First-principles data

Mo2RhCo (space group P4/mmm), Nb substituting for Mo, 1 in 16 by hybrid DFT (HSE06) → mean density of states in a window of roughly ±0.4 eV centred on E_F 0.456 states/eV per atom
Rb2TeCl2Br4 (space group I4/m) by DFT (r2SCAN) → cell length a 7.624 Å, c 10.54 Å, density 3.736 g/cc, average nearest-neighbor distance 2.883 Å, closest atom–atom distance 2.549 Å
ScAg2In (space group Fm-3m), substitutional Zn on the Ag site, on 1 of 16 sublattice sites by DFT (r2SCAN) → energy of substitution -0.03 eV
Ti2VO5 (space group C2/c), substitutional Sn on the Ti site, on 1 of 8 sublattice sites by DFT (r2SCAN) → cell length a 10.19 Å, b 5.070 Å, c 7.132 Å, mean dopant–neighbour distance over the 6 closest atoms 2.066 Å, atomic volume change ΔΩ/Ω_0 1.785 %